Crystal & Method & d(Si-H) to the leaving ligand in the reactant [Å] & Total Wiberg-Mayer bond index to the leaving ligand & Relaxed force constant of the dissociating bond [N/m] & QTAIM charge of the leaving ligand in the reactant [e] & Electronic bond dissociation energy without fragment relaxation [kJ/mol] \\
\hline
gas-phase reaction SiH2Cl2 → SiHCl2 + H & PBE0-D3(BJ) & 1.474 & 0.90 & 296 & -0.65 & 380 \\
gas-phase reaction SiHCl3 → SiCl3 + H & PBE0-D3(BJ) & 1.468 & 0.87 & 304 & -0.64 & 381 \\
gas-phase reaction SiH3Me → SiH2Me + H & PBE0-D3(BJ) & 1.487 & 0.96 & 280 & -0.68 & 387 \\